At the optB88-vdW level, monoclinic Ba₂Y₂O₅ (barium yttrium oxide) [P2₁/c] (keeping the Ba₂Bi₂O₅ lattice) (remark: doubtful: a control may not isolate what it is meant to, or may not be quite as described) shows a calculated lowest direct bandgap of 3.187 eV. At the DFT (PBEsol) level, tetragonal AuBiOSe [P4/nmm] shows an electronic density of states near the Fermi level (within about 0.2 eV) of 0.062 states/eV per atom. According to PBEsol+DMFT, tetragonal intermetallic Ti₅Co₃ [P4/mmm] (P = 12 GPa) has a largest lasting magnetic moment of any d shell in the paramagnetic regime of 0.283 Bohr magnetons, a max. d-shell μ_inst of 1.647 Bohr magnetons and a quasiparticle mass enhancement factor m*/m_b of 1.377. At the HSE06@PBE level, Zn6S5Te [C2] shows a calculated band-gap energy of 2.68 eV. According to DFT (PBEsol), monoclinic Ga₃BN₃P [Cm] (P = 3 GPa) has an electronic density of states near the Fermi level (within about 0.2 eV) of 0.047 states/eV per atom. According to PET-OMat-S (machine-learned potential), rhombohedral intermetallic Ta₅Mo₂ [R3̄m] has a formation energy per atom of -0.11 eV atom⁻¹. At the PET-OMat-S (machine-learned potential) level, orthorhombic ordered LaP₀.₅As₀.₅ [Imma] shows a bulk modulus K of 68 GPa. According to DFT (r2SCAN), orthorhombic AgCoTiO₄ (silver cobalt titanium oxide) [Pnma] has a calculated band gap on the k-point mesh, which may exceed the true gap (0 if below 0.1 eV) of 0.62 eV. According to hybrid DFT (HSE06), tetragonal ordered InAs₀.₂₅P₀.₂₅Sb₀.₅ [I4̄] (shear strain of +0.75% between the [001] and [110] directions) has a calculated band-gap energy of 0.48 eV. According to rSCAN, Ta4Ru5Al [P4/mmm] (remark: doubtful: it includes the strain energy of another functional's geometry) has a formation energy per atom of -0.49 eV atom⁻¹. According to hybrid DFT (HSE06), monoclinic BeSnPAs [Cc] (remark: without LO-TO splitting) has an ω_max(Γ) of 574 1/cm. At the PET-OMAD-S (machine-learned potential) level, La4AgAuGe4 [Cm] shows a lowest ω_opt(Γ) (< 0 if imaginary) of 23.75 1/cm. At the r²SCAN+D3(BJ) level, trigonal ordered Mg₀.₅Zn₁.₅PbTe₃ [P3m1] shows a calculated band-gap energy of 1.06 eV. At the DFT (r2SCAN) level, K2ZrTaN6 [P4/mmm] (P4/mmm order with 67% unlike pairs) shows an electronic density of states near the Fermi level (within about 0.4 eV) of 1.005 states/eV per atom and a ΔE vs. Fm3̄m order of 11.18 meV atom⁻¹. According to hybrid DFT (HSE06), trigonal KNiO₆I [P312] (uniaxial [0001] strain of -1.2%) has an E_onset (α = 10 μm⁻¹) of 3.289 eV, an optical reflectivity at a wavelength of 589 nm of 13.21 %, a refractive index at a wavelength of 589 nm of 2.142, an extinction coefficient at 589 nm of 0.000, a refractive index at a wavelength of 193 nm of 1.538 and an extinction coefficient at 193 nm of 1.114. According to DFT-LDA, Fe3Pt4Ga [Pmmm] has a lowest ω_opt(Γ) (< 0 if imaginary) of 46.16 1/cm.